Simulation summary

hexagonal La2O3 (P-3m1), +1.5% shear strain between [1-100] and [0001]
functional: DFT (r2SCAN)
remark: doubtful
electron effective mass: 1.34 m₀

ordered Mg0.5Zn0.5O (P3m1), +3% uniaxial strain along [11-20]
functional: LDA+U
electron effective mass: 0.28 m₀

Sn3PtS3Se5 (P3m1)
functional: v2-sregTM
electron effective mass: 0.51 m₀

C10HgMn2O10 (P-1), at 1.5 GPa
functional: rev-vdW-DF2
remark: doubtful
electron effective mass: 2.48 m₀

LiGeP (R3m)
functional: DFT (r2SCAN)
electron effective mass: 0.30 m₀

OCl2 (I4_1/amd)
functional: GLLB-SC
electron effective mass: 1.48 m₀

carbon dioxide phase III, at 2 GPa
functional: HISS
electron effective mass: 0.73 m₀

ordered AlP0.4As0.6 (I-4m2)
functional: DFT (PBEsol)
remark: doubtful
electron effective mass: 0.32 m₀

tetragonal β-bismuth sesquioxide, -0.5% biaxial strain in the (001) plane
functional: DFT (r2SCAN)
electron effective mass: 0.33 m₀

AgHBr2 (I4/mcm)
functional: DFT (r2SCAN)
electron effective mass: 0.24 m₀

C4H5NO4Se (P-1)
functional: HSE06+D3(BJ)
electron effective mass: 2.20 m₀

zirconium(IV) molybdate (P-3m1), -1% uniaxial strain along [1-100]
functional: vdW-DF-C09
electron effective mass: 0.78 m₀